Computed values

Calculations on La2Sc4P2S (Cm) with MACE-MPA-0 (machine-learned potential) (remark: without LO-TO splitting) yield a highest-frequency Γ mode without LO–TO splitting of 324 cm⁻¹. Calculations on orthorhombic AlCu₃Nb (No. 63) with GGA-PBEsol (remark: without LO-TO splitting) yield a highest-frequency Γ mode without LO–TO splitting of 304 cm⁻¹. Calculations on cubic PbZn₃Te₄ (No. 215) with GGA-PBEsol (remark: without LO-TO splitting) yield a highest-frequency Γ mode without LO–TO splitting of 167 cm⁻¹. Calculations on rhombohedral ZnNaSeH (No. 166) with PET-OMAD-S (machine-learned potential) (remark: without LO-TO splitting) yield a highest-frequency Γ mode without LO–TO splitting of 1599 cm⁻¹. With LDA, we obtain for tetragonal Hg₄CdSe₂Te₃ (No. 119) (remark: without LO-TO splitting) a highest-frequency Γ mode without LO–TO splitting of 186 cm⁻¹. Calculations on Be4ZnSe5 (I-4m2) with PET-OMat-S+D3(BJ) (machine-learned potential) (remark: without LO-TO splitting) yield a highest-frequency Γ mode without LO–TO splitting of 600 cm⁻¹. Calculations on orthorhombic CoPuC₂ (No. 38) (biaxial ε_∥ = +2.25%, (001) plane) with CHGNet 0.3.0 (machine-learned potential) (remark: without LO-TO splitting) yield a highest-frequency Γ mode without LO–TO splitting of 1158 cm⁻¹. Calculations on Au5Co (Cmmm) with SevenNet-0 (machine-learned potential) (remark: without LO-TO splitting) yield a highest-frequency Γ mode without LO–TO splitting of 131 cm⁻¹. With HSE, we obtain for orthorhombic PbV₅ (No. 65) (remark: without LO-TO splitting) a highest-frequency Γ mode without LO–TO splitting of 326 cm⁻¹. With MACE-MPA-0 (machine-learned potential), we obtain for tetragonal CoPtGeSi (No. 99) (remark: without LO-TO splitting) a highest-frequency Γ mode without LO–TO splitting of 344 cm⁻¹. With PET-OMat-S (machine-learned potential), we obtain for monoclinic In₂Ca₃As₄ (No. 12) (remark: without LO-TO splitting) a highest-frequency Γ mode without LO–TO splitting of 215 cm⁻¹. Calculations on orthorhombic ZnHg₃CdSe₅ (No. 44) with PET-MAD-S 1.6 (machine-learned potential) (remark: without LO-TO splitting) yield a highest-frequency Γ mode without LO–TO splitting of 200 cm⁻¹. Calculations on monoclinic HfZnY₂O₆ (No. 12) with SevenNet-l3i5+D3(BJ) (machine-learned potential) (remark: without LO-TO splitting) yield a highest-frequency Γ mode without LO–TO splitting of 701 cm⁻¹. With MACE-MPA-0 (machine-learned potential), we obtain for trigonal Al₂Li₃PdZr₂ (No. 156) (remark: without LO-TO splitting) a highest-frequency Γ mode without LO–TO splitting of 472 cm⁻¹. Calculations on TaRhCu4 (F-43m) with HSE (remark: without LO-TO splitting) yield a highest-frequency Γ mode without LO–TO splitting of 385 cm⁻¹. With PET-MAD-S 1.6 (machine-learned potential), we obtain for Zr2WAl (P4/mmm) (remark: without LO-TO splitting) a highest-frequency Γ mode without LO–TO splitting of 268 cm⁻¹. Calculations on tetragonal PtPdLaGe₂ (No. 119) with MACE-MPA-0 (machine-learned potential) (remark: without LO-TO splitting) yield a highest-frequency Γ mode without LO–TO splitting of 182 cm⁻¹. With MACE-MPA-0 (machine-learned potential), we obtain for PdRu7Ge4 (P-3m1) (remark: without LO-TO splitting) a highest-frequency Γ mode without LO–TO splitting of 209 cm⁻¹. With MACE-MPA-0 (machine-learned potential), we obtain for cubic GaRhLi₂ (No. 216) (remark: without LO-TO splitting) a highest-frequency Γ mode without LO–TO splitting of 416 cm⁻¹. With MACE-MPA-0 (machine-learned potential), we obtain for cubic Zn₂Ti₆C (No. 225) (remark: without LO-TO splitting) a highest-frequency Γ mode without LO–TO splitting of 506 cm⁻¹. With PET-MAD-S 1.6+D3(BJ) (machine-learned potential), we obtain for monoclinic C₁₀H₈I₂N₂Pt (No. 15) (at a pressure of 6 GPa) (remark: without LO-TO splitting) a highest-frequency Γ mode without LO–TO splitting of 3240 cm⁻¹. Calculations on tetragonal Ir₈Hf (No. 139) with MACE-MPA-0 (machine-learned potential) (remark: without LO-TO splitting) yield a highest-frequency Γ mode without LO–TO splitting of 165 cm⁻¹. Calculations on orthorhombic ZnCu₂Ca₂ (No. 71) with MACE-MPA-0 (machine-learned potential) (remark: without LO-TO splitting) yield a highest-frequency Γ mode without LO–TO splitting of 183 cm⁻¹. Calculations on tetragonal InAgSb (No. 107) with GGA-PBEsol (remark: without LO-TO splitting) yield a highest-frequency Γ mode without LO–TO splitting of 106 cm⁻¹. With PET-OMAD-S (machine-learned potential), we obtain for rhombohedral Ga₃Zn₃Cu₂ (No. 155) (remark: without LO-TO splitting) a highest-frequency Γ mode without LO–TO splitting of 294 cm⁻¹. With GGA-PBEsol, we obtain for cubic FeBa₄ (No. 221) (remark: without LO-TO splitting) a highest-frequency Γ mode without LO–TO splitting of 103 cm⁻¹. Calculations on cubic NbTiSrNaO₆ (No. 216) with GGA-PBEsol (remark: without LO-TO splitting) yield a highest-frequency Γ mode without LO–TO splitting of 884 cm⁻¹. Calculations on orthorhombic UK₂O₄ (No. 65) with revPBE0 (remark: without LO-TO splitting) yield a highest-frequency Γ mode without LO–TO splitting of 726 cm⁻¹. With r²SCAN, we obtain for monoclinic AlLa₄SbSe₂ (No. 10) (remark: without LO-TO splitting) a highest-frequency Γ mode without LO–TO splitting of 239 cm⁻¹. Calculations on orthorhombic Cu₂GeSe₃ (No. 36) with PET-OMat-S (machine-learned potential) (remark: without LO-TO splitting) yield a highest-frequency Γ mode without LO–TO splitting of 256 cm⁻¹. Calculations on monoclinic C₈H₂F₄O₄ (No. 12) with rVV10 (remark: without LO-TO splitting) yield a highest-frequency Γ mode without LO–TO splitting of 3036 cm⁻¹. With PET-MAD-S 1.6 (machine-learned potential), we obtain for trigonal WGaInO₆ (No. 163) (remark: without LO-TO splitting) a highest-frequency Γ mode without LO–TO splitting of 809 cm⁻¹.